Within binary-encounter-Bethe (BEB) theory on Hartree-Fock orbitals with an ωB97M-V threshold, gaseous NbF4 (name: niobium tetrafluoride) (remark: not checked against measurements; Hartree-Fock's electronic state may differ from DFT's) is found to have a σ_ion (total, electron impact, 10 eV) of 0.0465 Å², a σ_ion (total, electron impact, 12 eV) of 0.152 Å², a σ_ion (total, electron impact, 15 eV) of 0.293 Å², a σ_ion (total, electron impact, 20 eV) of 0.782 Å², a σ_ion (total, electron impact, 30 eV) of 2.94 Å² and a σ_ion (total, electron impact, 50 eV) of 5.33 Å².

gaseous BFI2 (name: fluorodiiodoborane) was studied in binary-encounter-Bethe (BEB) theory on Hartree-Fock orbitals with an ωB97M-V threshold (remark: not checked against measurements), where its σ_ion (total, electron impact, 10 eV) equals 0.0575 Å², its σ_ion (total, electron impact, 12 eV) equals 0.955 Å², its σ_ion (total, electron impact, 15 eV) equals 3.12 Å², its σ_ion (total, electron impact, 20 eV) equals 6.07 Å², its σ_ion (total, electron impact, 30 eV) equals 9.63 Å² and its σ_ion (total, electron impact, 50 eV) equals 12.0 Å².

gaseous SiCl(NH2)3 (name: triaminochlorosilane) was studied in binary-encounter-Bethe (BEB) theory on Hartree-Fock orbitals with an ωB97M-V threshold (remark: not checked against measurements), where its σ_ion (total, electron impact, 10 eV) equals 0.0500 Å², its σ_ion (total, electron impact, 12 eV) equals 0.380 Å², its σ_ion (total, electron impact, 15 eV) equals 1.76 Å², its σ_ion (total, electron impact, 20 eV) equals 4.51 Å², its σ_ion (total, electron impact, 30 eV) equals 8.76 Å² and its σ_ion (total, electron impact, 50 eV) equals 12.4 Å².

gaseous SnI4 (name: tin tetraiodide) was studied in binary-encounter-Bethe (BEB) theory on Hartree-Fock orbitals with an ωB97M-V threshold (remark: not checked against measurements), where its σ_ion (total, electron impact, 10 eV) equals 0.211 Å², its σ_ion (total, electron impact, 12 eV) equals 2.50 Å², its σ_ion (total, electron impact, 15 eV) equals 7.35 Å², its σ_ion (total, electron impact, 20 eV) equals 13.8 Å², its σ_ion (total, electron impact, 30 eV) equals 20.5 Å² and its σ_ion (total, electron impact, 50 eV) equals 24.0 Å².